Calculated properties

1. BeCdGe2P4 in I-4, electrons: HSE06 + spin-orbit coupling S at carrier concentration 1e+18 cm⁻³ and T = 600 K -561 μV K⁻¹, S at carrier concentration 1e+19 cm⁻³ and T = 600 K -367 μV K⁻¹, S at carrier concentration 1e+20 cm⁻³ and T = 600 K -201 μV K⁻¹, S at carrier concentration 1e+21 cm⁻³ and T = 600 K -109 μV K⁻¹
2. Na2O2 in P-62m, electrons: HSE06 + spin-orbit coupling S at carrier concentration 1e+18 cm⁻³ and T = 600 K -554 μV K⁻¹, S at carrier concentration 1e+19 cm⁻³ and T = 600 K -357 μV K⁻¹, S at carrier concentration 1e+20 cm⁻³ and T = 600 K -173 μV K⁻¹, S at carrier concentration 1e+21 cm⁻³ and T = 600 K -54 μV K⁻¹
3. Sr2InAlS5 (strontium indium aluminum sulfide) in Cmc21, orthorhombic, n-type carriers: r2SCAN + spin-orbit coupling S at carrier concentration 1e+18 cm⁻³ and T = 600 K -551 μV K⁻¹, S at carrier concentration 1e+19 cm⁻³ and T = 600 K -359 μV K⁻¹, S at carrier concentration 1e+20 cm⁻³ and T = 600 K -204 μV K⁻¹, S at carrier concentration 1e+21 cm⁻³ and T = 600 K -94 μV K⁻¹
4. cubic AgIn5S8, holes in the valence band: HSE06 + spin-orbit coupling S at carrier concentration 1e+18 cm⁻³ and T = 600 K 791 μV K⁻¹, S at carrier concentration 1e+19 cm⁻³ and T = 600 K 595 μV K⁻¹, S at carrier concentration 1e+20 cm⁻³ and T = 600 K 396 μV K⁻¹, S at carrier concentration 1e+21 cm⁻³ and T = 600 K 195 μV K⁻¹
5. Ba5Nb2O9(O2) in C2/c, monoclinic, holes in the valence band: r2SCAN + spin-orbit coupling S at carrier concentration 1e+18 cm⁻³ and T = 600 K 706 μV K⁻¹, S at carrier concentration 1e+19 cm⁻³ and T = 600 K 507 μV K⁻¹, S at carrier concentration 1e+20 cm⁻³ and T = 600 K 308 μV K⁻¹, S at carrier concentration 1e+21 cm⁻³ and T = 600 K 105 μV K⁻¹
6. Li3AlMo2O6(AsO4)2 in P-1, triclinic, holes in the valence band: r2SCAN + spin-orbit coupling S at carrier concentration 1e+18 cm⁻³ and T = 600 K 810 μV K⁻¹, S at carrier concentration 1e+19 cm⁻³ and T = 600 K 611 μV K⁻¹, S at carrier concentration 1e+20 cm⁻³ and T = 600 K 414 μV K⁻¹, S at carrier concentration 1e+21 cm⁻³ and T = 600 K 222 μV K⁻¹
7. CdS in R3m, holes: r2SCAN + spin-orbit coupling S at carrier concentration 1e+18 cm⁻³ and T = 600 K 683 μV K⁻¹, S at carrier concentration 1e+19 cm⁻³ and T = 600 K 485 μV K⁻¹, S at carrier concentration 1e+20 cm⁻³ and T = 600 K 290 μV K⁻¹, S at carrier concentration 1e+21 cm⁻³ and T = 600 K 116 μV K⁻¹
8. Li4Ba3Sb4 (lithium barium antimonide) in Immm, orthorhombic, holes in the valence band: HSE06 + spin-orbit coupling S at carrier concentration 1e+18 cm⁻³ and T = 600 K -2 μV K⁻¹, S at carrier concentration 1e+19 cm⁻³ and T = 600 K 18 μV K⁻¹, S at carrier concentration 1e+20 cm⁻³ and T = 600 K 118 μV K⁻¹, S at carrier concentration 1e+21 cm⁻³ and T = 600 K 38 μV K⁻¹
9. CdBe4Te5 (cadmium beryllium telluride) in I-4m2, tetragonal, n-type carriers: r2SCAN + spin-orbit coupling S at carrier concentration 1e+18 cm⁻³ and T = 600 K -606 μV K⁻¹, S at carrier concentration 1e+19 cm⁻³ and T = 600 K -410 μV K⁻¹, S at carrier concentration 1e+20 cm⁻³ and T = 600 K -233 μV K⁻¹, S at carrier concentration 1e+21 cm⁻³ and T = 600 K -86 μV K⁻¹
10. BiMgO3 (bismuth magnesium oxide) in Pnma, orthorhombic, holes in the valence band: r2SCAN + spin-orbit coupling (remark: The undoped crystal's own electrons and holes change the coefficient by 10 μV/K or more up to 10²¹ per cm³ at 300 K, up to 10²¹ at 600 K and up to 10²¹ at 900 K, and the second set's often at heavier doping and lower temperature too. Those values hang on the overlap, and on giving electrons and holes the same relaxation time. r2SCAN can close a real gap. HSE06 gives these bands no gap) S at carrier concentration 1e+18 cm⁻³ and T = 600 K 0 μV K⁻¹, S at carrier concentration 1e+19 cm⁻³ and T = 600 K 0 μV K⁻¹, S at carrier concentration 1e+20 cm⁻³ and T = 600 K 2 μV K⁻¹, S at carrier concentration 1e+21 cm⁻³ and T = 600 K 19 μV K⁻¹
11. KZn4Sb3O12 in R3, rhombohedral, n-type carriers: r2SCAN + spin-orbit coupling S at carrier concentration 1e+18 cm⁻³ and T = 600 K -424 μV K⁻¹, S at carrier concentration 1e+19 cm⁻³ and T = 600 K -232 μV K⁻¹, S at carrier concentration 1e+20 cm⁻³ and T = 600 K -81 μV K⁻¹
12. CsS3 (cesium sulfide) in P-1, triclinic, n-type carriers: HSE06 + spin-orbit coupling S at carrier concentration 1e+18 cm⁻³ and T = 600 K -656 μV K⁻¹, S at carrier concentration 1e+19 cm⁻³ and T = 600 K -458 μV K⁻¹, S at carrier concentration 1e+20 cm⁻³ and T = 600 K -261 μV K⁻¹, S at carrier concentration 1e+21 cm⁻³ and T = 600 K -86 μV K⁻¹
13. Sr2ScGaS5 (strontium scandium gallium sulfide) in Cmc21, orthorhombic, n-type carriers: r2SCAN + spin-orbit coupling S at carrier concentration 1e+18 cm⁻³ and T = 600 K -577 μV K⁻¹, S at carrier concentration 1e+19 cm⁻³ and T = 600 K -380 μV K⁻¹, S at carrier concentration 1e+20 cm⁻³ and T = 600 K -196 μV K⁻¹, S at carrier concentration 1e+21 cm⁻³ and T = 600 K -57 μV K⁻¹
14. Ag2MgSnS4 (silver magnesium tin sulfide) in P-42m, tetragonal, n-type carriers: HSE06 + spin-orbit coupling S at carrier concentration 1e+18 cm⁻³ and T = 600 K -421 μV K⁻¹, S at carrier concentration 1e+19 cm⁻³ and T = 600 K -236 μV K⁻¹, S at carrier concentration 1e+20 cm⁻³ and T = 600 K -107 μV K⁻¹
15. PtSe4 (platinum selenide) in P21/c, monoclinic, n-type carriers: HSE06 + spin-orbit coupling S at carrier concentration 1e+18 cm⁻³ and T = 600 K -14 μV K⁻¹, S at carrier concentration 1e+19 cm⁻³ and T = 600 K -18 μV K⁻¹, S at carrier concentration 1e+20 cm⁻³ and T = 600 K -47 μV K⁻¹, S at carrier concentration 1e+21 cm⁻³ and T = 600 K -69 μV K⁻¹
16. BaCuSeF in P4/nmm, tetragonal, n-type carriers: r2SCAN + spin-orbit coupling S at carrier concentration 1e+18 cm⁻³ and T = 600 K -498 μV K⁻¹, S at carrier concentration 1e+19 cm⁻³ and T = 600 K -303 μV K⁻¹, S at carrier concentration 1e+20 cm⁻³ and T = 600 K -129 μV K⁻¹